Computed values

Compound	Symmetry	System	observed	Method	Remark	Result
tetragonal HfTiO4	I-4m2	(100) face, 7.8 Å thick film	-	HSE06	-	conduction band minimum below the vacuum level 3.2 eV
rhombohedral NiMn	R-3m	(10-10) face, 3.5 Å thick film	bulk NiMn (L1_0, P4/mmm): band gap 0 eV (a metal, no gap)	PBE	doubtful	computed bandgap 0.0 eV
Pb2TeS	P4/mmm	(110) surface, 12.6 Å film	-	LDA	-	IP 4.6 eV
rhombohedral YScIn2N4	R-3m	(11-20) face, 5.0 Å thick film	-	PBEsol	-	average nearest-neighbor distance 2.211 Å; film thickness measured between the outermost atomic centers 3.380 Å; shortest interatomic contact 2.072 Å
SnGe2C3	Imm2	-	-	HSE06@PBE	-	computed lowest direct band-gap energy E_dir 2.431 eV
tetragonal TiNbO4	I-4m2	-	-	BLYP	-	electronic density of states near the Fermi level (within about 0.2 eV) 0.582 states/eV per atom; near-E_F spin polarization 52.59 %; largest on-site spin moment 0.365 Bohr magnetons
α-RbAlF4	P4/mbm	Cd substituting for Al, 1 in 4	-	PBE	-	ΔE_sub 8.5 eV
trigonal Li2HfF6	P-31m	(10-10) face, 8.6 Å thick film	-	PBEsol	-	IP 8.8 eV
MgSc2Al	-	(110) film, about 7 Å thick	-	PBEsol	-	computed bandgap 0.0 eV
orthorhombic MoPt	Pmma	Au substituting for Pt (Au_Pt), 6.25% Au substitution	-	PBEsol	doubtful: the average over energy may be far from the value at the Fermi level itself, and can even change the other way	electronic density of states near the Fermi level (within about 0.4 eV) 0.692 states/eV per atom
orthorhombic Nb4AsP3	Pmm2	Si substituting for As (Si_As), substitution level 1/4	-	WC	-	electronic density of states near the Fermi level (within about 0.4 eV) 0.332 states/eV per atom
LaBC	I4mm	(100) surface, 6.0 Å film	-	PBEsol	-	work function 3.5 eV